Task: estimate the DFT (PBEsol) result for Fe on Al's site in AlSb [F-43m] (neutral, 5 unpaired electrons) (remark: its small supercell probably lowers the symmetry).
Answer: Fe self-force constant along the softest principal axis 7.4 eV/Å², on-site IFC of Fe (intermediate axis) 7.7 eV/Å² and maximum principal value of the onsite force-constant tensor Φii of the iron atom 7.8 eV/Å²